rev-vdW-DF2 predicts that chd adsorbed on Rh(111) precovered with 6.0 Cl per nm² (1.01 nm² cell, chd: 1,3-cyclohexadiene) has a nearest surface Rh distance from adsorbate C of 2.13 angstrom and a maximum C–C bond distance in the adsorbate of 1.54 angstrom.